Compound, Symmetry, Case, expt., Theory, Remark, Result
gas-phase dissociative electron attachment e⁻ + SiMe2(NH2)2 → SiMe(NH2)2⁻ + CH3, -, -, -, B2GP-PLYP-D3(BJ)//ωB97X-D3(BJ), not checked against measurements, thermochemical threshold energy at 0 K 3.20 eV
non-crystalline In–Ga–Zn oxide with [In]:[Ga]:[Zn] = 3:1:2, -, "Zn atom (bonded to 5 O at 1.93 to 2.44 Å), defect-free, quenched sample 3", -, DFT (r2SCAN), such values missed their lab check; a learned potential made the glass, quadrupole coupling C_Q of ⁶⁷Zn -21.2 MHz; field-gradient asymmetry η 0.53
interstitial oxygen in amorphous indium gallium zinc oxide (In:Ga:Zn = 5:1:3), -, "at a site where it rests at charge 0 as a peroxide ion, with O bonded to Zn at 2.02 Å, Zn at 2.03 Å, In at 2.40 Å, and O bonded to In at 2.13 Å, In at 2.14 Å", -, DFT (r2SCAN), "a learned potential made the glass; not checked against measurements, and a related check on crystals missed; the RPA puts such levels lower in energy; one site in one model; includes a lasting rearrangement of the glass", transition level below conduction band (0/-2) 0.57 eV
symmetric tilt grain boundary in hcp Hf with tilt axis [1-210] and grain boundary plane (20-23), -, -, -, PBEsol + spin-orbit coupling + Landauer transport, the same calculation in r2SCAN missed its lab check, specific resistance 2.26 fΩ m²; mean electron reflection probability 55.0 %; Landauer conductance per area 0.2432 ×10¹⁵ S/m²
non-resonant production of the Cr⁺/O⁻ ion pair by electron impact on gaseous CrO, -, -, -, PBE0-D3(BJ)//ωB97X-D3(BJ), not checked against measurements, thermochemical threshold energy at 0 K 9.83 eV
amorphous Ga-Zn oxide (Ga:Zn = 5:1), -, "O atom (neighbours Ga at 1.85 Å (which has 3 O), Ga at 1.85 Å (4 O), Zn at 1.94 Å (3 O); 2.44 Å from the defect) at an O vacancy (charge +1; the missing O was bonded to 3 Ga and 1 Zn; nearest metals Ga at 1.6 Å, Zn at 2.2 Å, Ga at 2.5 Å, Ga at 2.5 Å and Ga at 3.2 Å)", -, LAK on r2SCAN geometries, a learned potential made the glass; this form is never the stable one in HSE06, net s spin on the atom (in its PAW sphere) 0.009 electrons; net p spin on the atom (in its PAW sphere) 0.059 electrons
V, Im-3m, -, cohesive energy = 5.33 eV per atom (sublimation energy), r2SCAN+rVV10, -, cohesive energy 4.91 eV/atom
AlCp adsorbed on Al/Sc-terminated Al3Sc(111), -, -, -, rev-vdW-DF2, this method missed its lab check on binding energies, harmonic free energy of adsorption at 10 Pa (200 °C) -0.51 eV; harmonic free energy of adsorption at 10 Pa (300 °C) -0.27 eV; harmonic free energy of adsorption at 10 Pa (400 °C) -0.04 eV
"1,2,4-triazole adsorbed on amorphous Al2O3 with 7.2 OH per nm²", -, "coverage 0.90 per nm², intact", -, r2SCAN+rVV10, "one small patch, and a learned potential made the glass; the surface is metastable, as it has a lower form", "shortest bond from adsorbate N to surface Al 2.02 Å; shortest hydrogen bond (N-H···O, from the adsorbate's H to the acceptor) 1.83 Å; largest change in N-H bond length on adsorption 0.037 Å; largest change in C-N bond length on adsorption -0.014 Å; largest change in C-H bond length on adsorption 0.002 Å"
gas-phase dissociative electron attachment e⁻ + SeH(OMe) → SeH⁻ + OCH3, -, -, -, CCSD(T)//ωB97X-D3(BJ), not checked against measurements, thermochemical threshold energy at 0 K 0.06 eV
As-site-doped InAs (F-43m) with 6.6×10²⁰ S atoms per cm³ (3.7% of that sublattice), -, "periodic array of neutral dopants, at the undoped r2SCAN+rVV10 lattice, no spin-orbit coupling", -, LAK on r2SCAN geometries, the same calculation in HSE06 missed its lab check, rise of the absorption edge (undoped host with as many electrons in rigid bands) 1.333 eV; optical effective mass (undoped host with as many electrons in rigid bands) 0.253 m_e; unscreened plasma energy (undoped host with as many electrons in rigid bands) 1.89 eV
a 3-atom Ru cluster on bare TiC(100), -, lowest flat-lying form, -, r2SCAN+rVV10, -, shortest Ru-Ru distance within the cluster 2.37 Å; shortest distance to a surface C atom 1.89 Å; net Bader charge on the cluster -0.09 e; net Hirshfeld spin moment on the cluster 3.3 μB; adhesion energy against the free cluster frozen in this shape (positive if bound) 8.54 eV